| Crystal | Space group | System | Functional | Remark | γ<sub>surf</sub> [J m⁻²] |
|---|---|---|---|---|---|
| half-Heusler BiRhZr(111) slab | - | - | DFT-r2SCAN | may be polar | 1.67 |
| InAgTeSe(012) slab | I2<sub>1</sub>2<sub>1</sub>2<sub>1</sub> | - | DFT-r2SCAN | - | 0.32 |
| Ga<sub>2</sub>ZnIr<sub>2</sub>RuGe<sub>2</sub>(013) slab | Pnna | - | DFT-r2SCAN | - | 1.51 |
| Ga<sub>5</sub>Ta<sub>2</sub>Ti<sub>2</sub>Sb<sub>3</sub>(11-1) slab | P2 | - | r2SCAN+rVV10 | - | 1.49 |
| ReB2-type WB2 | P63/mmc | (10-10) surface | DFT-r2SCAN | - | 3.32 |
| Pd<sub>3</sub>YO<sub>4</sub>(221) slab | Pm-3n | - | DFT-PBEsol | - | 1.20 |
| Sn<sub>2</sub>In<sub>8</sub>O<sub>15</sub>(10-1) slab | C2/c | - | DFT-r2SCAN | - | 0.73 |
| CuNi<sub>4</sub>Co<sub>3</sub>Si<sub>16</sub>(21-31) slab | R-3m | spin-restricted | DFT-r2SCAN | - | 1.49 |